Calculated properties

With DFT-r2SCAN, we obtain for the (F_O + F_O) complex in monoclinic hafnium(IV) oxide (defect charge 0, O site with CN = 3, host d(O–Hf) = 2.04–2.14 Å) an avg. Bader charge (2 O sites, 4.0 Å from defect center) of -1.33 e and a net atomic charge from Bader analysis for one Hf atom 4.5 Å from the center of the defect of 2.65 e.
Calculations on an unsupported Ø 1.49 nm nanowire with [111] axial orientation, made of NiAl (nickel monoaluminide) (No. 221) (Al37Ni37 per period, 74 atoms in total) with DFT-r2SCAN (remark: this method missed its lab check on elements' work functions) yield a WF of 4.76 eV.
Calculations on bis(ethylcyclopentadienyl)ruthenium adsorbed on a full inhibitor layer of methanesulfonic acid (bound by MeSO3H + NH2* → CH3SO3* + NH3; 3.4 per nm²) on amorphous Si3N4 with surface densities of 4.3 NH2 and 4.3 NH per nm² (supercell area of 1.16 nm²) with r2SCAN+rVV10 (remark: not checked against measurements; one patch of a glass that a learned potential made; the slab has a lower form) yield a molecular E_ads, negative for exothermic adsorption of -0.78 eV.
Calculations on gaseous Ir(NH2)2⁻ (singlet, anion of: diamidoiridium) with B2GP-PLYP-D3(BJ)//ωB97X-D3(BJ) (remark: spin-contaminated) yield a singlet–triplet electronic energy gap (E_T − E_S) of 0.35 eV.
With HISS, we obtain for the (H_i + V_Zn) complex in InGaZnO4 (indium gallium zinc oxide) (No. 10) (ordered cations, spin moment of 1 μB in the 0 charge state and 0 μB in the -1 charge state) (remark: one charge is never the lowest (negative U)) a ΔQ (0/-1) of 4.78 amu^½ Å and a maximum atomic displacement between charge states 0 and -1 of 0.38 Å.
With rev-vdW-DF2, we obtain for Cp adsorbed on Al-terminated γ-TiAl(110) a shortest interfacial C–Al bond, adsorbate C to surface Al of 2.31 Å and a maximum C-C bond length within the adsorbate of 1.44 Å.
Calculations on C–F bond scission of adsorbed CF to C* and F* on W(110) with harmonic transition-state theory on r2SCAN+rVV10//rev-vdW-DF2 (remark: the same calculation in rev-vdW-DF2 missed its lab check on barriers) yield a log10 k_f(200 °C) in s⁻¹ of 4.8, a log10 k_f(300 °C) in s⁻¹ of 6.2, a log10 k_f(400 °C) in s⁻¹ of 7.2 and a log10 of the backward rate constant in site⁻¹ s⁻¹ at 300 °C and unit coverages of -7.0.
Calculations on B_i in RuAl (ruthenium monoaluminide) (No. 221) (lowest-energy site, B coordinated by 2 Al and 4 Ru) with DFT-r2SCAN (remark: rough, from a coarse k-mesh) yield a defect relaxation volume of 10.1 Å³.